{"formula": "tetragonal scheelite BiVO4", "xc": "DFT-HSE06", "calculated smallest direct gap [eV]": 3.34}